Simulation summary

With r2SCAN meta-GGA, we obtain for ordered In₀.₁₂₅Ga₀.₈₇₅N (space group F4̄3m, No. 216) a crystal density of 6.25 g/cc, a decomposition energy (negative if stable) of 43 meV per atom and an energy of cohesion of 4.33 eV/atom.